Task: estimate the HSE result for polar Pca2₁ ZrO₂ containing Tb on 18.8% of cation sites together with compensating O-site vacancies on 4.69% of O sites (cell and ions relaxed to zero stress, single Zr₂₆Tb₆O₆₁ SQS cell) (remark: not checked against measurements; the polar phase is strongly distorted; a more distorted form of the stress-free polar phase is lower).
Answer: lattice constant a 5.255 Å, b 5.136 Å and c-axis lattice parameter 5.170 Å